DFT results

monoclinic (P21/c) ZrO2 with La on 3.12% of the cation sites and Cl on 1.56% of the anion sites, stress-free, one quasi-random Zr31LaO63Cl cell by r²SCAN+rVV10 => mean static dielectric constant at fixed strain 20.6, smallest principal component of the clamped static dielectric tensor 17.0, intermediate principal component of the static permittivity tensor (clamped) 21.3, largest principal static dielectric constant at fixed strain 23.4
Al,F-codoped monoclinic HfO2 (P21/c) with Al on 12.5% of cation sites and F on 6.25% of anion sites, zero pressure, one Hf28Al4O60F4 SQS by r²SCAN+rVV10 => mean static dielectric constant at fixed strain 16.8, smallest principal component of the clamped static dielectric tensor 14.1, intermediate principal component of the static permittivity tensor (clamped) 17.3, largest principal static dielectric constant at fixed strain 19.0